Simulation summary

Within TASK, oxygen vacancy with incorporated hydrogen near the interface between amorphous HfO2 and the amorphous SiO2 beneath it (5.5 Å into the a-HfO2 from interface 1) (remark: one site in one model; shallow levels aren't counted; the passivant doesn't stay bonded at the defect) is found to have a most stable defect charge state with the Fermi energy at the amorphous HfO2 valence-band edge of 3 e and an equilibrium charge state at E_F = E_C in a-HfO2 of 1 e.